First-principles data

With r2SCAN meta-GGA, we obtain for ZnCuLi<sub>4</sub>Si<sub>2</sub> in P-4m2 a transparency bandwidth above the lowest plasmon energy of 0.59 eV, a width of the spectral range with hyperbolic behavior of 0.00 eV, a C* (CIE L*C*h) of 27, a lightness index L* of 57, a colour coordinate a* of -8 and a CIE b* of -25.
Calculations on C<sub>10</sub>H<sub>8</sub>B<sub>2</sub>F<sub>2</sub> in P-1 with HSE06 hybrid DFT yield a calculated VBM–CBM gap of 2.0 eV.
Calculations on Ac<sub>2</sub>SrO<sub>4</sub> in I-42d with r2SCAN meta-GGA yield a static dielectric constant of 30.
With rev-vdW-DF2, we obtain for AlSi<sub>8</sub>S in P-3m1 a total magnetic moment per atom of 0.0 Bohr magnetons per atom.
Calculations on Mg5HgSi in P4/mmm with r2SCAN meta-GGA yield a V/N of 21 Å^3/atom.
Calculations on pre-perovskite PTO in I4/m with r2SCANh yield a calculated VBM–CBM gap of 3.4 eV.
Calculations on ZnNa<sub>6</sub>O<sub>4</sub> in P6<sub>3</sub>mc with r2SCAN meta-GGA yield a ΔH<sub>f</sub> of -1.5 eV/atom.
With DD-RSH-CAM with spin-orbit coupling, we obtain for MoWSe<sub>3</sub>S in P3m1 a calculated VBM–CBM gap of 1.1 eV.
With r2SCAN meta-GGA, we obtain for LaBaTlSi<sub>3</sub>O<sub>9</sub> in Cc a shear modulus of 29 GPa and a Young's modulus E of 75 GPa.
With HSE06 hybrid DFT, we obtain for GaCdCsF<sub>6</sub> in Pnma a V/N of 17 Å^3/atom.
With HSE06 hybrid DFT, we obtain for RuSnYO<sub>6</sub> in Pna2<sub>1</sub> a calculated VBM–CBM gap of 2.2 eV.
With r2SCAN meta-GGA, we obtain for a (1-10)-oriented surface of Ga<sub>3</sub>Si<sub>6</sub>P<sub>3</sub>N<sub>16</sub> in P1 (remark: may be polar) a surface energy per unit area of 2.5 J m-2.